Compound  Symmetry  System  Method  Heat of formation [eV per atom]
MoP2 (molybdenum diphosphide)  Cmc2_1, No. 36  -  r2SCAN meta-GGA  -0.56
Li4SnS4  P42/nmc  -  GGA-PBEsol  -1.04
BaPtGe  I41md  -  GGA-PBE  -0.80
NaSi2As2  C2/m, No. 12  -  r2SCAN meta-GGA  -0.30
ThOTe (thorium oxide telluride)  P4/nmm, No. 129  -  GGA-PBE  -2.61
Ti3SiC  Pm-3m, No. 221  -  r2SCAN meta-GGA  -0.64
Mg2ScRuO6  R3  -  r2SCAN meta-GGA  -2.53
Ca-Co-In compound CaCoIn2  Cmcm, No. 63  treated as non-magnetic  r2SCAN meta-GGA  -0.17
MgGeN2 (magnesium germanium nitride)  I-42d, No. 122  -  r2SCANh  -0.71
Nb5MoN3  Cm  -  r2SCAN meta-GGA  -0.93
calcium magnesium cadmium phosphide (CaMg4CdP4)  P-3m1, No. 164  -  r2SCAN meta-GGA  -0.83
Sr-Pt-Cd compound Sr3PtCd5  C2, No. 5  -  r2SCAN meta-GGA  -0.46
Te6BrCl2  C2/m, No. 12  -  r2SCAN+rVV10  -0.27
Li-Ba-Rh compound LiBa2Rh  Fm-3m, No. 225  -  r2SCANh  -0.03
V2SI2  Fddd, No. 70  -  r2SCAN meta-GGA  -0.73
cerium mercury fluoride (CeHgF6)  P2_1/m, No. 11  treated as non-magnetic  r2SCAN meta-GGA  -3.10
cubic RbNiF3  Pm-3m  -  r2SCAN meta-GGA  -2.61
SrGa2 (strontium digallide)  P6/mmm, No. 191  -  r2SCAN meta-GGA  -0.60
Mn2S3 (dimanganese trisulfide)  R-3c, No. 167  -  r2SCAN meta-GGA  -0.86
Na2CoS2  P-4m2  -  r2SCAN meta-GGA  -0.90
SbNH2Cl8  C2  -  r2SCAN+D4  -0.55
LiSnCl3  R3c  -  rev-vdW-DF2  -1.50
lithium bismuth oxide (LiBiO2)  Cc, No. 9  -  r2SCAN+rVV10  -1.60
Sc3NiAl3Si2  P-62m  -  r2SCAN meta-GGA  -0.77